First-principles data

Calculations on hexagonal Ni$_{3}$Sn with DFT (r2SCAN) yield a density of states within about 0.4 eV of the Fermi energy of 0.719 states/eV per atom. With DFT (PBE), we obtain for Fe substituting for Al in rhombohedral AlCu intermetallic (R$\bar{3}$m, rhombohedral) (1 in 16) a density of states within about 0.4 eV of the Fermi energy of 0.380 states/eV per atom, a spin polarisation of the electronic states near the Fermi level of -13.70 %, a total magnetization of the cell of 1.931 μ_B and a largest atomic spin magnetic moment of 1.997 μ_B.